With DFT (r2SCAN), we obtain for Ti5Si2C3 (space group R-3m) a colour CIELAB (L*) of 76, a colour CIELAB (a*) of 0.00, a colour CIELAB (b*) of 3 and a colour CIELAB (C*) of 3.
With hybrid DFT (HSE06), we obtain for PbRuP₂O₈ (space group C2/m) a calculated least direct gap of 2.10 eV.
Calculations on CrAlSc₂O₆ (space group R3) with r²SCAN+U yield a Neel temperature of 1.5 K, a mean field temperature of 2.0 K, a Curie Weiss temperature of -2.1 K, a magnon bandwidth of 0.35 meV, a fastest magnon speed of 0.24 km/s and a slowest magnon speed of 0.13 km/s.
Calculations on Y₃SI₇ (space group P3m1) with r²SCAN+rVV10 yield a volume of 39 Å³/atom.
With DFT (r2SCAN), we obtain for PdRhSr₃ (space group P2₁/c) a nearest neighbours (Rh–Rh) of 2.59 Å, a nearest neighbours (Pd–Pd) of 2.82 Å, a nearest neighbours (Sr–Rh) of 3.02 Å and a nearest neighbours (Sr–Pd) of 3.13 Å.
Calculations on Tl2BaSnTe4 (space group I-42m) with r²SCAN+rVV10 yield a distance to the next valence band of 0.64 eV.
With DFT (r2SCAN), we obtain for Al₃CuSc₃Si₂ (space group P6̄2m) an interband ε2 (3 eV) of 14 and an interband ε2 (5 eV) of 9.6.
Calculations on Tl2HgSnS4 (space group I-42m) with r²SCAN+rVV10 yield a mean Bader basin volume (Tl) of 26.9 Å³, a mean Bader basin volume (Hg) of 22.9 Å³, a mean Bader basin volume (Sn) of 17.4 Å³ and a mean Bader basin volume (S) of 27.4 Å³.